Computed values

B3LYP predicts that trigonal Zn2PbCaO2S2 (P3m1, trigonal) has a calculated minimum direct band gap of 3.773 eV. HSE06+D3(BJ) predicts that monoclinic C10Br8 (P21/c, monoclinic) has a calculated minimum direct band gap of 2.745 eV.